- ThAu2TlAl (P4/nmm): r2SCAN meta-GGA shear modulus 33 GPa, Young's modulus 88 GPa
- Zr3Y2CsN6 (P-3m1): r2SCAN+rVV10 shear modulus 94 GPa, Young's modulus 235 GPa
- ScNi4As2 (R-3m): r2SCAN meta-GGA shear modulus 33 GPa, Young's modulus 93 GPa
- MgAgAs-type PdErSb: r2SCAN meta-GGA shear modulus 50 GPa, Young's modulus 129 GPa [experiment: Young's modulus = 123 GPa (half-Heusler, polycrystal, spark plasma sintered, PEM)]
- NiCa3P2 (Pnma): r2SCAN+rVV10 shear modulus 38 GPa, Young's modulus 95 GPa
- AlZn2CuNb2 (C2/m): DFT (PBEsol) shear modulus 100 GPa, Young's modulus 249 GPa
- RbLiCuPO4 (P32): r2SCAN meta-GGA shear modulus 27 GPa, Young's modulus 69 GPa
- Y2Lu3Ge3 (P63/mcm): r2SCAN meta-GGA shear modulus 57 GPa, Young's modulus 138 GPa
- GaCdON (P-3m1): r2SCAN meta-GGA shear modulus 39 GPa, Young's modulus 106 GPa
- Cs2Rb (P42/mnm): r2SCAN meta-GGA shear modulus 1 GPa, Young's modulus 2 GPa
- CuTi4O2 (Cmcm): r2SCAN meta-GGA shear modulus 96 GPa, Young's modulus 247 GPa
- Pd2GeP (Pmc21): r2SCAN meta-GGA shear modulus 29 GPa, Young's modulus 81 GPa
- raspite (WPbO4) (P21/c): r2SCAN meta-GGA shear modulus 29 GPa, Young's modulus 75 GPa
- Zr4BN (Imma): r2SCAN meta-GGA shear modulus 64 GPa, Young's modulus 164 GPa
- ZnCoLa2B (P4/nmm): r2SCAN+rVV10 shear modulus 42 GPa, Young's modulus 97 GPa
- ZnIrZr (Cmcm): DFT-LDA shear modulus 66 GPa, Young's modulus 177 GPa
- Sc6Rb2S9 (P-31m): r2SCAN meta-GGA shear modulus 24 GPa, Young's modulus 59 GPa
- MoZr2Hf2C5 (C2/m): r2SCAN meta-GGA shear modulus 190 GPa, Young's modulus 458 GPa
- Co5GeB2 (I4/mcm): r2SCAN meta-GGA shear modulus 90 GPa, Young's modulus 237 GPa
- BaThSc2IrGeN (P4/nmm): r2SCAN meta-GGA shear modulus 36 GPa, Young's modulus 89 GPa
- Ru4Pt2Ga7 (I4/mmm): r2SCAN meta-GGA shear modulus 70 GPa, Young's modulus 190 GPa
- CaMg4Se5 (I4/m): r2SCAN+rVV10 shear modulus 43 GPa, Young's modulus 106 GPa
- NH4Cd2ClF4 (Pnma): r2SCAN meta-GGA shear modulus 19 GPa, Young's modulus 50 GPa
- HfSr2O4 (P42/ncm): r2SCAN meta-GGA shear modulus 64 GPa, Young's modulus 165 GPa
- Mn5O8 (C2/m): r2SCAN meta-GGA shear modulus 59 GPa, Young's modulus 158 GPa
- MnSi2 (C2/m): r2SCAN meta-GGA shear modulus 150 GPa, Young's modulus 362 GPa
- ZrVCu4 (F-43m): r2SCAN meta-GGA shear modulus 69 GPa, Young's modulus 179 GPa
- Hf5Ge2Si3O20 (I-4): r2SCAN meta-GGA shear modulus 111 GPa, Young's modulus 290 GPa
- Cu2AlS3 (Cc): r2SCAN meta-GGA shear modulus 29 GPa, Young's modulus 79 GPa
- GaInO3 (Pna21): DFT-LDA shear modulus 88 GPa, Young's modulus 230 GPa
- Sc31BaS32 (P4/mmm): r2SCAN meta-GGA shear modulus 56 GPa, Young's modulus 142 GPa
- Ti2MgN2 (P4/nmm): r2SCAN meta-GGA shear modulus 89 GPa, Young's modulus 222 GPa